## C2Co4CuFeSc2 (I4/mmm), under 8 GPa
DFT (r2SCAN) results
remark: without LO-TO splitting
maximum zone-center phonon frequency (no LO-TO splitting): 743 cm^-1

## Cd2H8PdPt (C2/m)
hybrid DFT (HSE06) results
remark: without LO-TO splitting
maximum zone-center phonon frequency (no LO-TO splitting): 2122 cm^-1